First-principles data

Compound & Symmetry & Functional & Result \\
\hline
Zr3ZnN & Cmcm & r2SCAN & shear modulus 84.0 GPa; Young's modulus 210 GPa; Poisson ratio 0.25; density 6.85 g/cm³; hydrostatic bulk modulus 141 GPa; universal anisotropy index 0.16 \\
orthorhombic YSr3B24 & #47 & r2SCAN & states at the Fermi level per eV per atom of its element (Sr 4d) 0.079; states at the Fermi level per eV per atom of its element (Y 4d) 0.39; states at the Fermi level per eV per atom of its element (B 2p) 0.027 \\
pentlandite-type RhCo8S8 & - & r2SCAN & states at the Fermi level 0.27 per eV per atom \\
tetragonal Al3Co2Mg & #123 & r2SCAN & resistivity times mean free path along worst axis 15.9 ×10⁻¹⁶ Ω m²; spin polarisation of current 65 % \\
monoclinic V3ZrBa4O12 & #5 & r2SCAN+U & nearest neighbours (V–O) 1.84 Å; nearest neighbours (Zr–O) 2.04 Å; nearest neighbours (Ba–O) 2.73 Å \\
monoclinic Bi2AgGeTe4 & #10 & r2SCAN+rVV10 & plasma frequency 5.46 eV; rms Fermi velocity 8.21 ×10⁵ m/s; resistivity times mean free path 14.6 ×10⁻¹⁶ Ω m²; lowest plasma frequency 5.22 eV; highest plasma frequency 5.77 eV; resistivity times mean free path along best axis 13.6 ×10⁻¹⁶ Ω m² \\
cubic ZnMgCa3 & #221 & r2SCAN & magnetisation 0.050 T; spin polarisation at Fermi level -15 % \\
monoclinic CoPbCsCl5 & #15 & r2SCAN+U+rVV10 & net moment 0.00 μB/atom \\
La3Pt4Ge4 & Immm & r2SCAN & unscreened plasma energy of free electrons 3.55 eV; least unscreened plasma energy over polarisations 3.10 eV; lowest plasmon 13.02 eV; sunlight absorbed by an opaque piece 50 %; daylight through a 10 nm film 42 %; width of hyperbolic range 0.00 eV \\
monoclinic C14H8N2O4 & #7 & r2SCAN+rVV10 & energy of formation -0.26 eV/atom \\
cubic NiMnV6 & #200 & r2SCAN & plasma frequency 3.65 eV; rms Fermi velocity 2.70 ×10⁵ m/s; resistivity times mean free path 10.7 ×10⁻¹⁶ Ω m²; spin polarisation of current -8 % \\
hexagonal aluminium monoselenide & #186 & r2SCAN+rVV10 & energy above hull 11 meV/atom; cohesive energy 4.04 eV/atom; density 3.52 g/cm³ \\
monoclinic UKRb2F6 & #14 & r2SCAN+U & mean electron mass 0.54 m_e \\
monoclinic HgBrF5 & #15 & r2SCAN+rVV10 & field gradient Vzz (Br) -158 ×10²¹ V/m²; field gradient's asymmetry (Br) 0.01; quadrupole coupling size (Br) 1179 MHz; highest NQR line (Br) 589 MHz \\
Ti4NbIn3 & I4/mmm & r2SCAN & quadrupole coupling size (Nb) 14.2 MHz; highest NQR line (Nb) 2.36 MHz \\
orthorhombic SnCa2N & #63 & r2SCAN & wavelength (dip in reflectance) 430 nm; reflectance (dip in reflectance) 37 % \\